formula  space group  case  theory  remark  result  experimental value
amorphous In-Ga-Zn oxide (In:Ga:Zn = 2:3:1)  -  O atom (neighbours Ga at 1.82 Å (which has 4 O), Ga at 1.86 Å (4 O), Ga at 2.03 Å (4 O); 2.49 Å from the defect) at an O vacancy holding two H (charge 0; as two H on metals; the missing O was bonded to 1 In, 2 Ga and 1 Zn; nearest metals Ga at 2.0 Å, Ga at 2.2 Å, In at 2.3 Å, Zn at 2.8 Å and Ga at 3.4 Å)  r2SCAN ΔSCF  not checked against measurements; a learned potential made the glass  core-level O 1s binding-energy shift (relative to its element's mean in the defect-free film) 0.30 eV  -
α-cristobalite SiO2(101) slab bearing 4.9 single silanols (≡Si-OH) per square nanometer of surface  -  band of the Si-O stretch of OH bonded to Hf and Si (mixed with the bend of OH bonded to Si; motion of the slab's own bonds; 2 modes per cell) at the reacting site after the step O-HfCl3* + H2 → O-HfHCl2* + HCl (earlier: HfCl4 binds at O-H and loses Cl as HCl), 1.6 nm² cell  r2SCAN+rVV10  not checked against measurements; the product may have lower forms; less sure, as it couples to atoms that were held  infrared intensity (per cell, field normal to the surface) 13 km/mol  -
hydroxylated wurtzite ZnO(0001) (5.6 bridging OH/nm²)  -  surface O atom (bonded to H and 2 Zn; 0.3 Å above the adsorbate-free surface's top heavy atom) beside intact adsorbed PH3, coverage 0.92 per nm²  r2SCAN on r2SCAN+rVV10 geometries  the slab has an unscreened polarization field; a bond of the surface opens  Bader charge of O (ground state) -1.26 e; Bader charge of O (with the core hole, counting its charge) -0.82 e  -
the reaction CH3OH* → CH3O* + H* on Ir(211) precovered with 1.6 (MeCp) per nm²  -  1.82 nm² cell  rev-vdW-DF2  this method missed its lab check on clean surfaces' barriers  activation barrier from the adsorbed reactant 0.44 eV; reverse activation barrier from the separately adsorbed products 1.20 eV  -
cubic Co  Fm-3m  (223) facet, unreconstructed, vicinal to (111)  LDA on rescaled PBEsol geometries  not checked against measurements  surface energy 3.00 J/m2  Co (Fm-3m): mean surface energy = 2.282 J/m² (high temperature, near melting point)
MgO  Fm-3m  Li on Mg's site next to N on O's site, charge +3, Cs symmetry, atom: the defect's N, with 2 O, 1 Li and 3 Mg as neighbours  DFT-r2SCAN  -  on-site force constant (stiffest axis, with all other atoms held) 34.6 eV/Å²; on-site force constant (middle axis, with all other atoms held) 22.5 eV/Å²; on-site force constant (softest axis, with all other atoms held) 11.9 eV/Å²  -
baddeleyite-type HfO2  -  W–H complex (W_Hf–H_i), net spin 1 μB at charge -2 and 0 μB at charge -3  DD-r2SCAN  the host also self-traps holes; such values missed their lab check  emission width at 0 K (hole capture at charge -3) 0.49 eV  -
wurtzite GaN  P63mc  Nb on Ga's site, charge +1, spin 1/2, about C1 symmetry  PBEsol on HSE06 geometries  -  net spin on all the Ga atoms 0.12 electrons; net spin on all the N atoms 0.20 electrons; net spin on all the Nb atoms 0.68 electrons  -
the reaction NiCl2* → NiCl* + Cl* on Al/Ni-terminated NiAl(110) precovered with 22.4 Ni per nm²  -  0.94 nm² cell  harmonic transition-state theory on optB88-vdW//rev-vdW-DF2  the same calculation in rev-vdW-DF2 missed its lab check on clean surfaces' barriers; the saddle has no imaginary mode on a rigid slab; the surface itself rearranges; the program warned about an electronic state; the layer rearranges into a higher form than its reference, and a lower one may exist; the saddle is mainly another motion than the bond's breaking  log10 of the reaction probability per collision from the gas (300 °C) 0.0  -
H-covered InN(000-1)  -  reaction GaCl3(g) + H* → GaCl2* + HCl(g) (exchange with a surface group; the molecule's Cl atom bonds to the surface group's H atom, and the rest of the molecule stays on the surface) at a surface N atom, H on three top atoms in four, 1.30 nm² cell  HSE06-D3(BJ)//r2SCAN+rVV10  not checked against measurements  adsorption energy before reaction (negative if bound) -3.79 eV; reaction energy (from the separated reactants to the separated products) -0.38 eV; reaction energy (from the separated reactants to the adsorbed products, before desorption) -0.81 eV; desorption energy of the gaseous product 0.44 eV  -
Zn_2 on bare Ge(100)-p(2×2) featuring buckled surface dimers, no passivation  -  lowest form found, unreacted with the surface  rev-vdW-DF2  the same calculation in r2SCAN+rVV10 missed its lab check; may include a change of the surface itself  binding energy per atom against isolated adatoms (positive if bound) 0.03 eV; energy to detach one atom as an isolated adatom 0.05 eV; energy per atom relative to the bulk metal 0.22 eV; binding energy per atom against free atoms (positive if bound) 0.88 eV  -
amorphous GaZnO_x (Ga/Zn = 2/1)  -  Ga atom (bonded to 4 O and 1 H; to 4 O without the defect; 1.75 Å from the defect) at an O vacancy with one H 3.6 Å away (charge -1; as H on metal; the missing O was bonded to 2 Ga and 1 Zn; the metals nearest to the vacant site are Ga at 1.5 Å, Ga at 1.6 Å, Zn at 2.1 Å, Ga at 3.2 Å and Ga at 3.2 Å)  LAK on r2SCAN geometries  such values missed their lab check; a learned potential made the glass; metals trap two of the electrons; includes a lasting rearrangement of the glass  quadrupole coupling C_Q of ⁷¹Ga -18.8 MHz  -
single Ag atom adsorbed at the B step edge (triangular microfacet) of Zn(0001)  -  -  DFT-PBEsol  -  energy at the step's foot relative to the terrace -0.913 eV  -
non-crystalline In–Ga–Zn oxide with [In]:[Ga]:[Zn] = 4:2:3  -  O atom (neighbours In at 2.06 Å (which has 5 O), In at 2.15 Å (6 O), In at 2.25 Å (5 O)), defect-free, quenched sample 6, 1 eV broadening, energy scale calibrated to ZnO's measured peak  r2SCAN with half a core hole  such values missed their lab check; a learned potential made the glass  onset of the O K-edge absorption (where the cross-section reaches 0.25 Mb) 530.76 eV; centroid of the O K-edge absorption (over 528 to 548 eV) 538.27 eV; peak energy of the O K-edge absorption (1st of 4 peaks) 532.9 eV; peak energy of the O K-edge absorption (2nd of 4 peaks) 536.1 eV; peak energy of the O K-edge absorption (3rd of 4 peaks) 544.0 eV; peak energy of the O K-edge absorption (4th of 4 peaks) 546.9 eV  -
hexagonal La2O3 with a bare (0001) surface  -  surface O atom (bonded to O and 4 La; 2.1 Å below the adsorbate-free surface's top heavy atom) beside reacted SF6 (split into F4S (on La) and 2 × F (on La)), coverage 0.83 per nm²  HSE06 ΔSCF on r2SCAN+rVV10 geometries  its lab check passed, but had no case like this; the substrate's O line converged slowly; other products may be lower; a little less sure, as it converged slowly  core-level O 1s binding-energy shift (relative to the substrate's own line) 3.16 eV  -
β-Si3N4(0001), bare and reconstructed  -  recoil ejection of Si from the surface, kick 50° from the outward normal at a random open azimuth to the Si atom, which has 3 Si-N bonds to the surface and lies 0.66 Å below the highest atom, 1.50 nm² cell at 0 K  PBEsol on r2SCAN geometries  not checked against measurements  frozen-atom removal energy (to take neutral Si far away with every atom frozen) 13.82 eV  -
initially bare InP(110), after adsorbing 4.1 I per nm²  -  reaction I(g) → I(surface), 1.47 nm² cell  RPBE//r2SCAN+rVV10  r2SCAN+rVV10 missed its lab check on metals; a rebuilt layer, which a real surface needn't reach  mean reaction energy (from zero up to this coverage) -1.90 eV  -
gaseous Ga(NH2)(NHtBu)2  -  name: amidobis(tert-butylamido)gallium  ωB97X-D3(BJ)  -  zero-point energy 8.250 eV  -
Cu thermal ALD on Cu(111) with alternating [Cu(iPr-amd)]2 and HCHO pulses, [Cu(iPr-amd)]2 first  -  doses: 10 Pa for 2 s then 100 Pa for 10 s, with 5 s purges, iPr-amd: N,N'-diisopropylacetamidinate  a mean-field microkinetic model on rev-vdW-DF2 (worse than guessing on published processes)  this model missed its lab check; the precursor already loosens a ligand as it lands; the model has no sink for the precursor's carbon, so any that stays limits growth; unlimited, CVD-like growth from an endless supply of gas, with solid C favoured  net Cu growth per cycle (400 °C) 21000 atoms/nm²  -
orthorhombic RhSi  Pnma  Ta atom occupying a Si lattice site, rich limits set by the pure elements or spontaneous vacancies, ignoring other compounds  PBEsol on r2SCAN geometries  not checked against measurements  solution energy (Rh-rich, Ta from bulk Ta) 0.68 eV; solution energy (Si-rich, Ta from bulk Ta) 2.45 eV  -
tetragonal ordered Mg0.5Zn0.5Se  P-4m2  vanadium atom occupying a Mg lattice site, an ordered alloy  r2SCAN+rVV10  -  unpaired electrons (charge +2) 1; unpaired electrons (charge +1) 2; unpaired electrons (charge 0) 3; local moment on the V atom (charge +2, in its PAW sphere) 1.21 μB; local moment on the V atom (charge +1, in its PAW sphere) 1.94 μB; local moment on the V atom (charge 0, in its PAW sphere) 2.54 μB  -
the reaction Cu(CF3C(O)CC(CF3)O)(cod)* → Cu(cod)* + CF3C(O)CC(CF3)O* on Al/Cu-terminated η2-CuAl(001) (axes b < c < a)  -  cod: 1,5-cyclooctadiene  RPBE//rev-vdW-DF2  this method puts whole depositions too far uphill  reaction energy (each species adsorbed separately) -0.60 eV  -
vertical heterostructure of one GaSe monolayer on one polar α-In2Se3-type In2Te3 monolayer  -  2×2 on √3×√3 cells, rotated by 30°, the polar layer strained to fit, the polar layer's dipole towards GaSe, which lies on its fourfold side  HSE06 on r2SCAN+rVV10 geometries  not checked against measurements  valence band maximum relative to the vacuum above (at 0.43 of the way from Γ to K in the supercell's folded zone) -4.941 eV; share of the valence band maximum on layer 1 from the bottom 100 %; share of the valence band maximum on layer 2 from the bottom 0.00 %; conduction band minimum relative to the vacuum above (at Γ in the supercell's folded zone) -3.711 eV; share of the conduction band minimum on layer 1 from the bottom 74 %; share of the conduction band minimum on layer 2 from the bottom 26 %  -
F at the Ru(0001)/Ti(0001) coincidence interface  -  one solute atom per 1.01 nm², matched at 16:13 surface cells, rotated by 13.9°, Ti strained by 2.2% and 2.2%  DFT-r2SCAN  not checked against measurements; an idealized interface, with no sites tried inside the Ti; a lower structure may exist; a lower, rearranged form isn't counted  segregation energy from a substitutional site in bulk Ru (negative if bound) (most stable site) -5.47 eV  -